{"compound": "W2P3", "space_group": "C2/m", "system": "(100) surface, 10.4 Å film", "method": "r2SCAN", "work function [eV]": 5.44}
{"compound": "Au2Ag7Ga2 (010)", "space_group": "No. 12", "system": "4.0 Å slab", "method": "vdW-DF-C09", "work function [eV]": 4.19}
{"compound": "Ca5Pt2", "space_group": "C2/c", "system": "(001) surface, 7.5 Å film", "method": "r2SCAN", "work function [eV]": 2.81}
{"compound": "NbW2Mo (110)", "space_group": "No. 216", "system": "4.5 Å slab", "method": "TASK", "work function [eV]": 4.01}
{"compound": "CaCo2Si2N", "space_group": "I4/mmm", "system": "(100) surface, 5.5 Å film", "method": "r2SCAN", "work function [eV]": 4.24}
{"compound": "YCuIn", "space_group": "P-62m", "system": "(10-10) surface, 19.3 Å film", "method": "HSE06", "work function [eV]": 3.35}
{"compound": "BaAg2InSn (100)", "space_group": "No. 44", "system": "9.4 Å slab", "method": "r2SCAN", "work function [eV]": 3.10}
{"compound": "TiRh", "system": "(001)-oriented film, ≈8 Å thick, Rh → Au substitution at the outermost Rh sites", "method": "r2SCAN", "remark": "doubtful", "work function [eV]": 4.45}
{"compound": "Zr2Ta2WC5", "space_group": "C2/m", "system": "(100) surface, 18.4 Å film", "method": "PBEsol", "work function [eV]": 4.30}
{"compound": "Ca3IrAl3Si2", "system": "(10-10) film, about 12 Å thick (on the ordered crystal's own axes)", "method": "PBEsol", "work function [eV]": 2.98}
{"compound": "Y3ScAg2 (101)", "space_group": "No. 123", "system": "17.0 Å slab", "method": "mBEEF", "work function [eV]": 3.45}
{"compound": "TaNb9 (110)", "space_group": "No. 123", "system": "4.6 Å slab", "method": "HSE06", "work function [eV]": 4.48}